Computed values

Q: What does r²SCAN+D3(BJ) give for C₂P₄O₄Se₃ in C2/c?
A: The ρ_calc is 2.963 g/cc, the average nearest-neighbour interatomic distance is 1.716 Å, the cell parameter a is 14.58 Å, the b is 9.629 Å, the c lattice constant is 8.604 Å and the β (conventional cell) is 123.6 degrees.

Q: What does HSE06 give for MnCo₂Al₃ in P4/mmm (remark: doubtful: the cell isn't fully relaxed)?
A: The D(E) averaged from about 0.2 eV below to about 0.2 eV above EF is 0.232 states/eV per atom, the spin polarization near EF is 3.98 % and the largest atomic spin magnetic moment is 4.032 μ_B.

Task: estimate the PET-OMat-S (machine-learned potential) result for TiRh₂Al in P4/mmm.
Answer: elastic modulus C11 196.3 GPa, elastic modulus C12 196.6 GPa, elastic modulus C13 158.3 GPa, elastic modulus C33 263.7 GPa and elastic modulus C44 76.28 GPa

Task: estimate the PBEsol result for BaCa₅O₆ in C2/m (-1.5% biaxial strain in the (001) plane) (remark: doubtful).
Answer: me* 0.53 m0

Task: estimate the r2SCAN result for Mg2SnSiN4 in I-4 (-1.5% biaxial strain in the (001) plane).
Answer: total (electronic + ionic) dielectric constant 8.7

Q: What does r2SCAN give for Sc2Cr2CSi2 in C2/m (at 12 GPa)?
A: The mean atomic volume is 13.3 A^3/atom.

Task: estimate the LDA+U result for Ba2CdZnO2S2 in P3m1 (remark: doubtful).
Answer: directionally averaged hole effective mass (harmonic mean) 0.594 m0

Q: What does TM give for C₃H₉ClSn in P2₁/m (at 1 GPa)?
A: The calculated energy band gap is 4.87 eV.